First-principles data

* Ba3CoO4 [C2/c]: r²SCAN+U shifted to the HSE06 gap threshold energy for direct absorption of 1 per micrometer 3.70 eV, calculated offset of the absorption onset above the band gap 0.30 eV, threshold energy for direct absorption of 10 per micrometer 4.19 eV, direct absorption coefficient at 589 nm 0.00 per μm, ideal PCE at 0.5 μm absorber thickness (direct transitions only) 0.7 %